| crystal | symmetry | system | functional | remark | result |
|---|---|---|---|---|---|
| rhombohedral BaTiO3 | R3m | P on Ti's site | HSE06 | this charge state isn't settled | distance from the P atom to its nearest neighbour, O (charge +1) 1.53 Å; displacement of the P atom from the lattice site (charge +1) 0.50 Å; distance from the P atom to its nearest neighbour, O (charge 0) 1.54 Å; displacement of the P atom from the lattice site (charge 0) 0.48 Å |
| h-BN | - | B-on-N antisite defect (B_N), net spin 1 μB at charge +1 and 0 μB at charge 0 | HSE06 | one vibration describes it poorly; such barriers missed their lab check, and real ones can be far lower | classical capture barrier from the configuration-coordinate curves (hole capture at charge 0) 0.03 eV; Marcus capture barrier (hole capture at charge 0) 0.06 eV |
| N vacancy near the h-BN/monolayer MoS2 interface | - | 1.8 Å into the h-BN from interface 1 | r2SCAN+rVV10 | one site in one model; shallow levels aren't counted; includes a wider rearrangement of the stack | stable charge across the gap of monolayer MoS2 1 e |
| gaseous SiH(OEt) | - | name: ethoxohydridosilicon | binary-encounter-Bethe (BEB) theory on G0W0 levels//ωB97X-D3(BJ) | not checked against measurements | electron energy at the peak of the ionization cross section 70 eV |
| Ga-vacancy defect near the interface of a pseudomorphically strained Al0.25Ga0.75N epilayer on GaN(0001) | - | 1.0 Å into the GaN from interface 1, the Ga face, (0001), of GaN against Al0.25Ga0.75N, at a site bonded to 4 N, Fermi level at the VBM of GaN, against α-Ga | HISS | one site in one model; the defect moves or rebonds away from this site; a hybrid's energy for a metal is a doubtful reference; not checked against measurements | formation energy (charge +3) 5.03 eV; formation energy (charge +2) 6.44 eV |
| elementary step (CH3)3CNH2* → (CH3)3CNH* + H* on F-covered Mo(110) with 10.7 preadsorbed F atoms per nm² | - | 1.12 nm² cell | optB88-vdW//rev-vdW-DF2 | the same calculation in rev-vdW-DF2 missed its lab check on clean surfaces' barriers; the layer has a lower arrangement that the search missed; the layer rearranges into a higher form than its reference, and a lower one may exist | energy of the transition state less that on the clean surface, both relative to the gas 0.07 eV |
| NiSi | Pnma, No. 62 | one I atom captured by the Ni monovacancy | r2SCAN+rVV10 on rescaled r2SCAN geometries | not checked against measurements; the lowest interstitial has a host atom off its site, which may take a high barrier to reach; the small cell strains the interstitial, raising its energy | log10 of the vacancies per host atom needed to trap half of the I (100 °C) -30.9; log10 of the vacancies per host atom needed to trap half of the I (400 °C) -17.2; log10 of the vacancies per host atom needed to trap half of the I (800 °C) -10.9 |
| bare cubic TaN(100), distorted | - | reacted CF3 (split into CF2 (on Ta) and F (on Ta)), coverage 0.65 per nm² | r2SCAN on r2SCAN+rVV10 geometries | the thin slab distorts; the surface is metastable, as it has a lower form; other products may be lower | work function with the adsorbate 4.19 eV |
| Pb2ZrTiO6 | R3m | Fe on Pb's site, on the 3a site with 9 O neighbours at a mean 2.77 Å, with the pure elements as reservoirs | rev-vdW-DF2 with HSE06 band edges | a lower state may be missing; not checked against measurements | formation energy with Fermi level in mid gap 1.22 eV; most stable charge with Fermi level in mid gap 1 e |
| amorphous In-Ga oxide (In:Ga = 1:2) | - | O atom (bonded to 3 Ga at 1.87 to 2.05 Å), defect-free, quenched sample 5 | r2SCAN | such values missed their lab check; a learned potential made the glass | quadrupole coupling C_Q of ¹⁷O 4.70 MHz; field-gradient asymmetry η 0.08 |
| GaAs | F-43m | interstitial Ni at the Ga core of the Lomer edge dislocation, Burgers vector 1/2⟨110⟩, line along ⟨110⟩, glide plane (001), core structure: 5/7 ring, one defect per 16.0 Å of line | HSE06 on r2SCAN geometries | the same calculation in r2SCAN missed its lab check in Si; may be much too strong, as the cell's other dislocations add to the shear; the crystal between the cell's cores is strongly sheared | binding energy to the dislocation (positive if they attract, charge 0) 0.57 eV |
| α-cristobalite SiO2(101) with 4.9 NH2 per nm² | - | etch step (*O)3SiF + HF(g) + H2O(g) → (*O)2SiF2 + *OH + H2O(g) (HF breaking the Si-O back bond, with H2O as the proton's relay), 1.63 nm² cell | HSE06-D3(BJ)//r2SCAN+rVV10 with a CCSD(T) cluster correction | not checked against measurements; the surface is metastable, as it has a lower form | reaction energy (from the separated reactants to the separated products) 0.18 eV; reaction energy (from the separated reactants to the adsorbed products, before desorption) -0.27 eV |